Simulation summary

Calculations on a Se-on-N substitution in beta-trisilicon tetranitride (2c (on the threefold axis) N site, charge +1) with HSE (remark: its small supercell probably lowers the symmetry) yield an interatomic separation r(Se-Si) for the 3 Si atoms closest to Se of 2.18 Å and a Se–Si bond-stretching force constant (3 nearest Si neighbours) of 13.3 eV/Å².
Calculations on a substitutional Se impurity in Si (elemental silicon) (charge +2) with HSE (remark: from a small supercell, whose images affect the defect strongly) yield an interatomic separation r(Se-Si) for the 4 Si atoms closest to Se of 2.50 Å and a Se–Si bond-stretching force constant (4 nearest Si neighbours) of 3.0 eV/Å².